Formula; Symmetry; Case; Theory; Remark; Result
bare Ru(0001); -; "reaction PhPO3H2 → C6H6O3P* + H* (by O-H scission; PhPO3H2 = phenylphosphonic acid), 1.01 nm² cell"; rev-vdW-DF2//r2SCAN+rVV10; not checked against measurements; reaction energy (from the separated reactants to the adsorbed products) -4.38 eV
Pt; Fm-3m; freestanding 0.78-nm-thick (100)-oriented thin film, 4 atomic layers, 300 K, current along [001]; PBEsol + non-self-consistent spin-orbit coupling; not checked against measurements; "ballistic conductance per width (Fermi level shifted by -0.2 eV) 11.9 G₀/nm; ballistic conductance per width (Fermi level shifted by -0.1 eV) 12.1 G₀/nm; ballistic conductance per width (Fermi level shifted by +0.1 eV) 12.6 G₀/nm; ballistic conductance per width (Fermi level shifted by +0.2 eV) 11.1 G₀/nm"
dissociative ionization of gas-phase TiClBr by electron impact to give TiBr⁺ + Cl + 2e⁻; -; -; r2SCAN-D4//ωB97X-D3(BJ); "not checked against measurements; an electronic state is unsure"; thermochemical threshold energy at 0 K 12.02 eV
amorphous InGaZnO4; -; Zn atom (bonded to 4 O at 1.90 to 2.05 Å), defect-free, quenched sample 7; r2SCAN with semicore states; "such values missed their lab check; a learned potential made the glass; the sign means little, as η is near 1"; quadrupole coupling C_Q of ⁶⁷Zn 18.9 MHz
zinc- and silicon-codoped wurtzite AlN, with 16.7% and 16.7% of cation sites occupied, respectively; -; (0001) film at +1% biaxial strain, one quasi-random Al32Zn8Si8N48 cell, single domain; r2SCAN+rVV10; -; "clamped-ion piezoelectric constant e33 -0.51 C/m²; internal-strain part of the piezoelectric constant e33 1.87 C/m²; clamped-ion elastic constant C33 473 GPa"
CF adsorbed on fluorinated α-Al2O3(0001), with 15.3 bridging F per nm²; -; coverage 0.73 per nm², reacted: CF2 (with F from the surface, on Al); RPBE-D3//r2SCAN+rVV10; "not checked against measurements; other products may be lower"; reactive adsorption energy from the gas (negative if exothermic) -0.07 eV
HfSiO4; I41/amd; vacancy of Si, charge 0, spin 1, about C1 symmetry, nucleus: Si with 4 O at 1.62 to 1.64 Å, 3.08 Å from the atom with the most spin; DD-PBE0 on HSE06 geometries; "a lower, rearranged state exists; the state is in doubt"; net spin on the atom (in its Voronoi cell) 0.000 electrons
antipolar Pbca HfO2 (001) slab in vacuum (2 cation layers); -; indexed on a 10.0 × 5.2 × 5.0 Å cell, bare; r2SCAN+rVV10; "not checked against measurements; the film left that phase as it relaxed, and what it became depends on the search"; "excess energy per surface area (mean of both faces, relative to the crystal) 1.742 J/m²; energy relative to the bulk monoclinic (P21/c) phase 1438.2 meV per cation; magnitude of the difference between its faces' vacuum levels 0.00 eV"
α-cristobalite SiO2 (101) with silanol number α_OH = 4.9 nm⁻² (single silanols); -; "C atom (in a molecule with no bond to the surface; bonded to 3 H and C; one of 6 alike) of intact adsorbed 2,2,6,6-tetramethyl-3,5-heptanedione (enol), coverage 0.61 per nm²"; r2SCAN+rVV10; -; "bond length C-H 1.09 Å; bond length C-C 1.54 Å; height above the adsorbate-free surface's top heavy atom 1.6 Å"
gaseous AsHBr2; -; name: dibromoarsine; binary-encounter-Bethe (BEB) theory on Hartree-Fock orbitals with an ωB97M-V threshold; not checked against measurements; "peak total electron-impact ionization cross section 12.0 Å²; electron energy at the peak of the ionization cross section 60 eV"
gas-phase reaction MoH2Cp2 + HOSiH2OSiH2OH → MoH(OSiH2OSiH2OH)Cp2 + H2; -; "second reactant: a molecular model of a pair of neighbouring silanols; surface modeled: silica"; ωB97M-V//ωB97X-D3(BJ); not checked against measurements; "reaction enthalpy at 298 K -16.0 kJ/mol; Gibbs energy of reaction at 100 °C and 1 bar 13.5 kJ/mol; Gibbs energy of reaction at 200 °C and 1 bar 22.0 kJ/mol; Gibbs energy of reaction at 300 °C and 1 bar 30.3 kJ/mol; Gibbs energy of reaction at 400 °C and 1 bar 38.6 kJ/mol"
gaseous HfCl2(NH2); -; name: amidodichlorohafnium; r2SCAN-D4//ωB97X-D3(BJ); not checked against measurements; "vertical ionization energy 7.39 eV; adiabatic ionization energy 7.12 eV; vertical electron affinity 0.64 eV; adiabatic electron affinity 0.74 eV; anion vertical detachment energy 0.99 eV"